Simulation summary

Task: estimate the GGA-PBEsol result for VPt (No. 123) (under biaxial strain of +3% in the (100) plane) (remark: without LO-TO splitting).
Answer: top zone-centre optical mode 189 1/cm